Crystal	Case	Method	Remark	Result
reaction Cl2* → 2 Cl* on Si-terminated C49-TiSi2(021) (axes a < c < b)	-	harmonic transition-state theory on r2SCAN+rVV10//rev-vdW-DF2	the same calculation in rev-vdW-DF2 missed its lab check on barriers; no saddle, as the path falls straight to the products; a reactant or product has no intact minimum	log10 of the backward rate constant in s⁻¹ (300 °C, per site at unit coverages) -23.1
SiHOCH3* dissociation to CH3O* + SiH* on TaSi2(10-12)-Si	-	harmonic transition-state theory on RPBE//rev-vdW-DF2	-	log10 of the backward rate constant in s⁻¹ (300 °C, per site at unit coverages) 8.8
the reaction Mo((CH3)3CN)2Cl2* + AlH3* → Mo((CH3)3CN)2Cl* + AlH3Cl* on Mo(110)	-	harmonic transition-state theory on optB88-vdW//rev-vdW-DF2	the same calculation in rev-vdW-DF2 missed its lab check on barriers; a bond is so stretched that an adsorbate may be little more than its pieces; a lower path, on which other bonds change too, may exist; a lower minimum than the products' lies just after the saddle; the barrier may be far too high, as the path may not begin at the reactant's lowest pose	log10 of the backward rate constant in s⁻¹ (300 °C, per site at unit coverages) 8.1
Ru(C2H5)Cl3(a) → Ru(C2H4)Cl3(a) + H(a) on the Al-terminated (100) face of RuAl	-	harmonic transition-state theory on rev-vdW-DF2	this method missed its lab check on barriers; the program warned about an electronic state	log10 of the backward rate constant in s⁻¹ (300 °C, per site at unit coverages) 0.0
splitting of SiH3SiH2* into co-products SiH3* and SiH2* on the (10-15) face of ruthenium	-	harmonic transition-state theory on RPBE//rev-vdW-DF2	a lower path, on which other bonds change too, may exist	log10 of the backward rate constant in s⁻¹ (300 °C, per site at unit coverages) 4.3
splitting of SiH2CH3* into co-products CH3* and SiH2* on the (111) face of iridium	-	harmonic transition-state theory on rev-vdW-DF2	this method missed its lab check on barriers; only an estimate, as no saddle converged; a reactant or product has no intact minimum	log10 of the backward rate constant in s⁻¹ (300 °C, per site at unit coverages) 7.8
reaction Al(acac)(CH3)2* → Al(acac)(CH3)* + CH3* on Al/Ir-terminated IrAl(110)	acac: acetylacetonate	harmonic transition-state theory on r2SCAN+rVV10//rev-vdW-DF2	the same calculation in rev-vdW-DF2 missed its lab check on barriers	log10 of the backward rate constant in s⁻¹ (300 °C, per site at unit coverages) 5.8; log10 of the reaction probability per collision from the gas (300 °C) 0.0
CCHCHCHCCC(a) → CCHCHCHC(a) + C2(a), CoAl(110), Al/Co termination	-	harmonic transition-state theory on rev-vdW-DF2	this method missed its lab check on barriers; the program warned about an electronic state	log10 of the backward rate constant in s⁻¹ (300 °C, per site at unit coverages) 3.5
the reaction Al(N(CH3)2)3* + CuI* → Al(N(CH3)2)3I* + Cu* on Al-terminated θ-CuAl2(001)	-	harmonic transition-state theory on RPBE//rev-vdW-DF2	the surface itself rearranges; the saddle is only one stage's, and another may be higher; DFT didn't follow the whole path	log10 of the backward rate constant in s⁻¹ (300 °C, per site at unit coverages) 6.4
surface reaction WF6(ads) + B(ads) → WF5(ads) + BF(ads) on W(110)	-	harmonic transition-state theory on r2SCAN+rVV10//rev-vdW-DF2	the same calculation in rev-vdW-DF2 missed its lab check on barriers; DFT didn't follow the whole path	log10 of the backward rate constant in s⁻¹ (300 °C, per site at unit coverages) -13.7
surface reaction NH3(ads) + O(ads) → NH2(ads) + OH(ads) on Si-terminated PtSi(011) (lattice parameters b < a < c)	-	harmonic transition-state theory on RPBE//rev-vdW-DF2	no saddle, as the path falls straight to the products	log10 of the backward rate constant in s⁻¹ (300 °C, per site at unit coverages) 1.4
SiH3Br(a) → SiH2Br(a) + H(a) on the Si-terminated (10-12) face of NbSi2	-	harmonic transition-state theory on r2SCAN+rVV10//rev-vdW-DF2	the same calculation in rev-vdW-DF2 missed its lab check on barriers; it probably has a faster way to split	log10 of the backward rate constant in s⁻¹ (300 °C, per site at unit coverages) 7.4; log10 of the reaction probability per collision from the gas (300 °C) 0.0